According to r2SCAN+rVV10 with HSE06 band edges, the point defect Pt_i in ordered InAs0.25P0.75 (P-43m, no. 215) (chemically ordered alloy) (remark: a lower state may be missing; such peaks were too low in GaN) has a peak photon energy emitted if electron capture by the +1 charge state is radiative of 0.62 eV.

At the RPBE//rev-vdW-DF2 level, the reaction CCHCHCC* → CHCHC* + C2* on Al/Cu-terminated η2-CuAl(001) (axes b < c < a) shows a transition-state energy relative to the adsorbed reactant of 2.07 eV.

According to r2SCAN ΔSCF on r2SCAN+rVV10 geometries, a Cl atom (in Cl3Ge; bonded to Ge; accepting an H bond from O; one of 3 alike) of reacted GeCl4 (split into Cl3Ge (on Si) and Cl (on Si)) on Si(100)-(2×1) with every dimer capped by one OH and one H, the OH groups aligned on one side of the row (surface concentration Γ = 0.85 nm⁻²) (remark: its lab check passed, but had no case like this; the surface is metastable, as it has a lower form; includes a rearrangement of the slab; other products may be lower) has a binding energy E_b of the chlorine 2p3/2 level with respect to the vacuum level of the surface without adsorbates (calibrated to one measured line) of 203.74 eV.

At the LDA level, perovskite PbTiO3 ((111) film at -2% biaxial strain, space group Cm, pseudocubic axes a ≤ b ≤ c, single domain at 0 K and fixed strain) (remark: the same calculation in r2SCAN+rVV10 missed its lab check; functionals give different space groups; the cell is polar, so this may be a frozen ferroelectric's response; one mode may be slightly unstable) shows a mean static relative permittivity of 183, a static out-of-plane permittivity of 49.4, an ε_a(0) of 192, a static κ along the b axis of 192 and a zero-frequency relative permittivity for E ∥ c of 164.